Calculated properties

## hydroxylated α-cristobalite SiO2(101) (4.9 OH/nm², single silanols), etch step (*CH2)(*O)2SiF + HF(g) + H2O(g) → (*CH2)(*O)SiF2 + *OH + H2O(g) (HF breaking the Si-O back bond, with H2O as the proton's relay; CH2 in place of one of the site's O neighbours), 1.63 nm² cell
r2SCAN+rVV10 results
lower bound on the imaginary frequency of the transition state: 229 cm-1

## H-terminated Ge(100)-(2×1) (one H per dimer atom), etch step (*Ge)2(*GeH)GeH + H2O(g) → (*Ge)2GeH(OH) + *GeH2 (H2O breaking the Ge-Ge dimer bond), 1.28 nm² cell
r2SCAN+rVV10 results
remark: so low a frequency is only rough
lower bound on the imaginary frequency of the transition state: 162 cm-1

## β-Si3N4(0001) surface with 6.0 NH2 groups and 6.0 NH groups per nm², etch step (*N)2(*NH)Si(SH) + HF(g) + H2O(g) → (*N)2(*NH)SiF + H2O(g) + H2S(g) (HF replacing SH, with H2O as the proton's relay), 1.50 nm² cell
r2SCAN+rVV10 results
remark: so low a frequency is only rough
lower bound on the imaginary frequency of the transition state: 87 cm-1

## otherwise Cl-terminated Si(001)-(2×1), reaction Br* + H* → HBr(g) (recombinative desorption) at the two atoms of one dimer (Ge-Br and Ge-H), 2.36 nm² cell
r2SCAN+rVV10 results
remark: so low a frequency is only rough
lower bound on the imaginary frequency of the transition state: 60 cm-1

## adsorbate-free AlAs(110), reaction Sb (adatom) + As (top layer) → Sb (top layer) + As (adatom) (an adatom's exchange into the top layer), 1.36 nm² cell
r2SCAN+rVV10 results
lower bound on the imaginary frequency of the transition state: 58 cm-1

## Si(100)-(2×1), with one H on each dimer atom, etch step (*Si)2(*SiH)SiF + HF(g) + H2O(g) → (*Si)(*SiH)SiF2 + *SiH + H2O(g) (HF breaking the Si-Si back bond, with H2O as the proton's relay; biaxially strained by -2%), 1.14 nm² cell
r2SCAN+rVV10 results
remark: the saddle covers only a later part of the step
lower bound on the imaginary frequency of the transition state: 290 cm-1

## non-crystalline HfO2 with an adsorbate-free surface, reaction HfCl4 → HfCl3* + Cl* (dissociative adsorption), 1.19 nm² cell
r2SCAN+rVV10 results
remark: one patch of a glass that a learned potential made; so low a frequency is only rough
lower bound on the imaginary frequency of the transition state: 61 cm-1

## bare anatase TiO2(101), etch step SOCl2(g) → Cl (on 1 Ti) + SOCl (on 1 O and 1 Ti) (SOCl2 breaking its S-Cl bond), 1.16 nm² cell
r2SCAN+rVV10 results
remark: so low a frequency is only rough
lower bound on the imaginary frequency of the transition state: 189 cm-1